We ran optB88-vdW on Ni₂SnBi [P3̄m1] (2/2 superlattice) (remark: doubtful: it includes the strain energy of another functional's geometry) and found that its ΔHf is -0.13 eV atom⁻¹. When In2SbBi [R3m] is calculated with GGA-PBEsol, the ΔHf is -0.01 eV atom⁻¹. When rock-salt TiN [Fm-3m] is calculated with GGA-PBE (remark: doubtful: it includes the strain energy of another functional's geometry), the ΔHf is -1.71 eV atom⁻¹. In the lab, it shows a formation enthalpy of -338 kJ/mol (rock-salt (B1), 293 K). We ran rev-vdW-DF2 on ordered Hf₀.₅Zr₀.₅TaSe₄ [P2/m] and found that its ΔHf is -1.05 eV atom⁻¹. We ran GGA-PBE on Al₂VSbO₈ [P3m1] (1/1 superlattice) and found that its ΔHf is -2.25 eV atom⁻¹. When CdSeO4 [Cmcm] is calculated with GGA-PBE, the ΔHf is -0.86 eV atom⁻¹. When CdSeO4 (phase not stated) is measured, the formation enthalpy is -634.12 kJ/mol (298.15 K, solution calorimetry). We ran GGA-PBEsol on ordered Cd₀.₇₅Zn₀.₂₅Te₀.₂₅S₀.₂₅Se₀.₅ [Pm] (2/2 superlattice) (remark: doubtful: the cells may differ in a second way, such as a distortion that only some of them made, so their differences needn't come from the stated change) and found that its ΔHf is -0.54 eV atom⁻¹. We ran DFT-LDA on Cr4CN3 [Cmmm] (remark: not the ground state; doubtful: it includes the strain energy of another functional's geometry) and found that its ΔHf is -0.45 eV atom⁻¹.